| compound | case | method | remark | net Mo loading per cycle at T = 100 °C [atoms/nm²] | net Mo loading per cycle at T = 200 °C [atoms/nm²] |
|---|---|---|---|---|---|
| thermal ALD of Mo on Mo(110) from MoO2Cl2, then HI, then H2 | doses: 10 Pa for 2 s then 100 Pa for 10 s then 100 Pa for 10 s, with 5 s purges | a mean-field microkinetic model on RPBE//rev-vdW-DF2 (worse than guessing on published processes) | this model missed its lab check; saturation is unsure, as dense layers rebuild the surface; no growth of Mo; that may be false, as this functional puts deposition too far uphill | 0.00 | 0.00 |